Simulation summary

According to DFT-PBEsol, Ca4YSe5 (#139) has a DOS within ~0.2 eV of EF of 0.165 states/eV per atom.